Computed values

Crystal, Symmetry, System, Method, Remark, Calculated highest occupied to lowest unoccupied eigenvalue gap [eV]
Bi3Te2Se, P-3m1, -, HSE06, -, 0.000
HfPdSi, Pnma, "neutral Hf antisite on the Pd site, calculated in a cell of 24 atoms", PBEsol, -, 0.000
In5Al2PAs6, I-4m2, "neutral In antisite on the As site (site 1 of 3), calculated in a cell of 28 atoms", HSE06, -, 0.000
TaV2MoO6, P1, "N substituting for O (site 2 of 2), 1 in 18", PBEsol, doubtful, 0.000